Formula; Space group; System; Functional; Phonon frequency below which 50% of the heat is carried [cm-1]; Phonon frequency below which 90% of the heat is carried [cm-1]
AgLaOSe; P4/nmm, No. 129; temperature: 300 K; r2SCAN meta-GGA; 118; 375
MoTiCu6Se8; P-42m, No. 111; temperature: 300 K; r2SCAN meta-GGA; 32; 66
VSrTeO6; P312, No. 149; temperature: 600 K; r2SCAN meta-GGA; 67; 250
SrGeO3; C2/c, No. 15; temperature: 600 K; r2SCAN meta-GGA; 60; 408